DFT results

Crystal & Space group & Case & Method & Remark & Formation energy [eV] \\
\hline
NbWS$_3$Te & P3m1, no. 156 & neutral W vacancy, pure-element reservoirs, 24-atom supercell & DFT-LDA & doubtful: it includes the strain energy of another functional's geometry & 6.19 \\